With PBEsol ΔSCF on r2SCAN+rVV10 geometries, we obtain for a C atom (bonded to H and 2 C) of intact adsorbed acetylacetone (enol) on non-crystalline HfO<sub>2</sub> carrying 6.7 fluorine atoms per nm² of surface (θ = 0.84 nm⁻²) (remark: not checked against measurements; one small patch, and a learned potential made the glass; the surface is metastable, as it has a lower form) a core-level C 1s binding-energy shift (relative to C bonded to H and 2 C in gaseous Hacac) of 0.74 eV. With r2SCAN ΔSCF on r2SCAN+rVV10 geometries, we obtain for a C atom (in C5CrO5; bonded to O and Cr; C-O 1.15 Å, C-Cr 1.89 Å; one of 4 alike) of the adsorbed product of the step Cr(CO)6 → Cr(CO)5* + CO on α-cristobalite SiO2(101) with 4.9 single silanols per nm² (coverage 0.61 per nm²) (remark: not checked against measurements; the product may have lower forms; less sure, as electrons probably drifted into a level that the hole pulls down) a core-level C 1s binding-energy shift (relative to C bonded to O and Cr in gaseous Cr(CO)6) of -1.20 eV and a final-state (screening) part of the C 1s shift (relative to C bonded to O and Cr in gaseous Cr(CO)6) of -0.71 eV. With PBEsol ΔSCF on r2SCAN+rVV10 geometries, we obtain for a C atom (in a molecule with no bond to the surface; bonded to 2 H and 2 C; one of 2 alike) of intact adsorbed (benzene)(1,3-cyclohexadiene)ruthenium on amorphous Al2O3 with 7.2 OH per nm² (coverage 0.90 per nm²) (remark: not checked against measurements; one small patch, and a learned potential made the glass; the surface is metastable, as it has a lower form) a core-level C 1s binding-energy shift (relative to C bonded to 2 H and 2 C in gaseous Ru(C6H6)(chd)) of -0.52 eV. With PBEsol ΔSCF on r2SCAN+rVV10 geometries, we obtain for a C atom (in C7H11HfN; bonded to 3 H and N; one of 2 alike) of the adsorbed product of the step O-H* + O-Hf(C5H5)(NMe2)2* → (O)2Hf(C5H5)(NMe2)* + HNMe2 (earlier: HfCp(NMe2)3 binds at O-H and loses NMe2 as HNMe2) on hydroxylated monoclinic ZrO<sub>2</sub> (001) facet with 7.5 μ-OH groups per nm² (θ = 0.93 nm⁻²) (remark: not checked against measurements; the product may have lower forms) a core-level C 1s binding-energy shift (relative to C bonded to 3 H and N in gaseous HfCp(NMe2)3) of -0.48 eV.